Calculated properties

silylated a-SiO2 (OSiMe3: 2.1 nm⁻², OH: 2.1 nm⁻²), etch step (*O)3Si(OSi(CH3)3) + H2O(g) → (*O)3Si(OH) + Si(CH3)3(OH)(g) (H2O replacing OSi(CH3)3), initial d(Si-O) = 1.59, 1.61, 1.65, 1.65 Å at the reacting Si, 1.59 Å bond broken, cell area 1.45 nm² | rev-vdW-DF2//r2SCAN+rVV10 (remark: not checked against measurements; one patch of a glass that a learned potential made; one site of one small amorphous model) | adsorption energy ΔE_ads of the unreacted species (more negative = more strongly bound): -0.34 eV | net energy change from isolated reactants to isolated products: 0.25 eV | relative energy of the adsorbed product state (separated reactants = 0): -0.22 eV | desorption energy E_des of the volatile product: 0.47 eV
Cl-covered Si(001)-2×1, reaction P(SiH3)3(g) + Cl* → P(SiH3)2* + SiH3Cl(g) (exchange with a surface group; the two bonds swap partners) at a surface Si atom, 2.36 nm² cell | HSE06-D3(BJ)//r2SCAN+rVV10 with a CCSD(T) cluster correction (remark: not checked against measurements) | binding energy of the reactant to the surface (negative if bound): -0.41 eV | net energy change from isolated reactants to isolated products: -0.18 eV | relative energy of the adsorbed product state before desorption (separated reactants = 0): 0.07 eV
Ge(111) with every top Ge atom bearing a single H, etch step (*Ge)GeH2F + H(g) → *Ge• + GeH3F(g) (H• breaking the last Ge-Ge back bond), simulation cell with a 1.25 nm² cross-section parallel to the surface | rev-vdW-DF2//r2SCAN+rVV10 (remark: not checked against measurements) | adsorption energy E_ads prior to reaction, with negative values for exothermic adsorption: -0.04 eV | energy of reaction between the separated reactants and the separated products: -1.17 eV | reaction energy with products still adsorbed, relative to the separated reactants: -1.37 eV | desorption energy of the volatile product: 0.21 eV
bare monoclinic HfO2(-111), reaction ZrCp(NMe2)3 → Zr(C5H5)(NMe2)2* + NMe2* (dissociative adsorption), 1.31 nm² cell | RPBE//r2SCAN+rVV10 (remark: not checked against measurements; a more strongly bound state lies off this path) | E_ads of the unreacted molecule (negative = bound): 1.25 eV